First-principles data

PBE+D3(BJ) run on Bi2Te3, two-dimensional crystal finished: electron affinity = 4.3 eV
PBE run on Zn4S2SeTe (Pm, monoclinic) finished: bulk modulus = 58 GPa
PBE run on W2ZrHfN4 (P-3m1, trigonal), 1 + 1 superlattice finished: density = 12.96 g/cm³, mean distance to the nearest neighbour = 2.226 Å, lattice constant a = 2.947 Å, lattice constant c = 11.81 Å, mean distance from Hf to its 6 nearest neighbours = 2.280 Å, mean distance from Zr to its 6 nearest neighbours = 2.323 Å
r2SCAN+D3(BJ) run on SnZrSe2S2 (Cm, monoclinic), 1 + 1 superlattice finished: mean distance from S to its 3 nearest neighbours = 2.588 Å, mean distance from Se to its 3 nearest neighbours = 2.705 Å
r²SCAN run on Mg2CaSb2 (P-3m1, trigonal) finished: hole mass (harmonic mean over directions) = 0.244 m_e
PBEsol run on ZnMgCd2S2Se2 (P3m1, trigonal), 1 + 1 superlattice finished: volume = 24 Å³ per atom
PBEsol run on Ga2Al2P2AsSb (Cm, monoclinic), 4 + 4 superlattice finished: formation energy = -0.3 eV per atom
rev-vdW-DF2 run on MoTe2, two-dimensional crystal, two layers, parallel, Te over Te finished: lattice constant a = 3.544 Å, mean distance to the nearest neighbour = 2.736 Å, height between the outermost atoms = 11.46 Å, spacing of the two layers' centres = 7.831 Å
HSE06@PBE run on ZrSSe, two-dimensional crystal, two layers, turned 180°, S over S finished: ionization potential = 6.2 eV
HSE06@PBE run on GaInSSe, two-dimensional crystal, two layers, turned 180°, Se over a hollow (remark: doubtful) finished: ionization potential = 6.3 eV
PBEsol run on SnCu2Ag (Pmm2, orthorhombic) finished: lattice constant a = 4.406 Å, lattice constant b = 5.562 Å, lattice constant c = 5.025 Å, density = 9.538 g/cm³, mean distance to the nearest neighbour = 2.718 Å, mean distance from Cu to its 12 nearest neighbours = 2.787 Å
WC run on LuLaGeI2, two-dimensional crystal, two layers, turned 180°, I over Lu (remark: doubtful: the gap is so narrow that the bands may be crossed or inverted) finished: calculated band gap = 0.1 eV
PET-OMat-S (machine-learned potential) run on ordered AlP0.75As0.25 (Amm2, orthorhombic) finished: transverse speed of sound in a polycrystal = 4.097 km/s, elastic Debye temperature = 487.6 K
LDA run on MoS2, two-dimensional crystal, two layers, turned 180°, S over Mo finished: ionization potential = 5.5 eV
PBEsol run on AlIn2As2Sb (P3m1, trigonal) finished: volume = 28 Å³ per atom
r²SCAN run on cubic BaTiO3 (Pm-3m) (remark: doubtful) finished: hole mass (harmonic mean over directions) = 1.189 m_e